As2Ba2CaCd2MgSb2 in #8; HSE06; mean bond length at the Ba site for 11-fold coordination 3.707 Å